{"formula": "CdZn5S5Se", "sg": "R3", "case": "neutral Se antisite on the Zn site (site 2 of 3), 24-atom cell, from the pure elements", "xc": "HSE06", "remark": "doubtful: it includes the strain energy of another functional's geometry", "formation enthalpy [eV]": 4.05}